First-principles data

formula & space group & case & theory & remark & result \\
\hline
SrZnO2 & Pnma & - & a fit to the RPA's screening (on r2SCAN's bands) & - & inverse range of the screening 1.40 Å⁻¹ \\
ordered Hf0.5Ti1.5N & Amm2 & - & r2SCAN meta-GGA & - & energy of formation -1.42 eV/atom \\
Mn3O5(OH) & Cm & - & r2SCAN meta-GGA & - & net moment 0.40 μB/atom \\
β-Nb2C & - & O in an interstitial position (O_i) & r2SCAN meta-GGA & - & binding energy of one added O atom 3.50 eV; volume that one added O atom takes up 2.2 Å³; change of the cell's net moment with one O atom added 0.00 μB \\
CdInPSe & R3m & - & DD-r2SCANH with spin-orbit coupling & - & excess of the least direct gap over the band gap by DD-r2SCANH 0.00 eV \\
Ba2CdAs2 & Cmc21 & - & r2SCAN meta-GGA & - & net moment 0.00 μB/atom \\
Fe3Ni12Ge & P4/mmm & (114) slab & r2SCAN meta-GGA & - & surface energy 2.12 J/m2 \\
BaZn5 & Cmcm & - & r2SCAN+rVV10 & - & shear modulus 36 GPa; Young's modulus 90 GPa \\
WSiO5 & P4/n & - & r2SCAN meta-GGA & - & bulk modulus 50 GPa \\
Nb3Si2 & P4/mbm & (211) slab & r2SCAN meta-GGA & on (211), with the saddle 0.75 eV below the gas & barrier to splitting gaseous H2O in r2SCAN 0.00 eV \\
TaCoIr & P63/mmc & - & r2SCAN meta-GGA & - & net moment 0.00 μB/atom \\
BeGeN2 & C222 & - & r2SCAN meta-GGA & - & density 4.95 g/cm³; energy above competing phases -157 meV/atom; cohesive energy 5.07 eV/atom \\
Gd(OH)2Cl & P21/m & - & r2SCAN meta-GGA & the magnetic order is undecided & largest atomic moment 6.89 μB; magnetisation 1.12 T; lead of parallel spins over the best other order 0.0 meV per magnetic atom \\
USnO & P4/nmm & - & HSE06+D3 & the magnetic order is undecided & net moment 0.93 μB/atom \\
KPt2In2 & I4/mmm & - & r2SCAN+rVV10 & - & share of the equilibrium shape on {001} 4.2 % \\
calcite-type VBO3 & R-3c & (10-14) slab & r2SCAN+U & - & adsorption energy of H on an anion 0.01 eV \\
K2FeF6 & I4/mmm & - & r2SCAN+U & - & energy of formation -2.65 eV/atom \\
Ca3In2Ge3O12 & Ia-3d & (110) slab & r2SCAN meta-GGA & - & ionization energy 5.81 eV \\
LuCu2Ga & P63/mmc & (0001) slab & r2SCAN meta-GGA & - & adsorption energy of H2O by r2SCAN -0.93 eV; adsorption energy of NH3 by r2SCAN -1.08 eV; adsorption energy of H2O less that of NH3 by r2SCAN 0.147 eV \\
Cr5B3 & I4/mcm & - & r2SCAN meta-GGA & - & bulk modulus 311 GPa \\
Sr8Pd23RuO32 & I-4m2 & - & r2SCAN meta-GGA & - & volume 12.5 Å³/atom \\
La2Pd2O7 & Fd-3m & - & HSE06 hybrid DFT & - & calculated band gap 2.06 eV \\
Fe2O2(TeO3) & P21/c & - & r2SCAN+U & - & energy of formation -1.50 eV/atom \\
GaAl2N3 & Cm & (101) slab, against: GaN & r2SCAN+rVV10 & - & semilocal ionisation energy 6.16 eV; semilocal electron affinity 2.28 eV \\
V6O13 & Cm & - & r2SCAN+U & the magnetic order is undecided & largest atomic moment 0.94 μB; magnetisation 0.21 T; size of the spin polarisation at Fermi level 100 %; lead of parallel spins over the best other order 1 meV per magnetic atom \\
MgHgSeS & R3m & interstitial F & the study of a defect (r2SCAN+rVV10, against HSE06's band edges) & - & defect's formation energy in mid-gap, under the growth that favours it 0.46 eV; interstitial's formation energy in mid-gap, from its element -3.66 eV \\
Ba16O15F & Im-3m & - & r2SCAN0 & - & energy of formation -2.76 eV/atom \\
RbCeTe2 & R-3m & - & r2SCAN+rVV10 & - & largest atomic moment 1.04 μB; magnetisation 0.00 T; lead of parallel spins over the best other order -1 meV per magnetic atom \\
Y2Si & Pnma & (100) slab & r2SCAN meta-GGA & - & surface energy 1.07 J/m2 \\
CuZn3 & P63/mmc & interstitial H & r2SCAN meta-GGA & - & binding energy of one added H atom -0.94 eV; volume that one added H atom takes up 5.7 Å³; change of the cell's net moment with one H atom added 0.00 μB \\
PtTa11N12 & R32 & - & r2SCAN meta-GGA & - & density 15.00 g/cm³; energy above competing phases 179 meV/atom; cohesive energy 7.41 eV/atom; states at Fermi level 0.14 per eV per atom \\
FeCo7 & Im-3m & - & DFT (PBEsol) & - & bulk modulus 233 GPa \\